DFT results

## Li2RuSnO6 (Pnn2), (100) surface, 4.9 Å film
vdW-DF results
remark: doubtful: it includes the strain energy of another functional's geometry
surface formation energy: 0.8 J m⁻²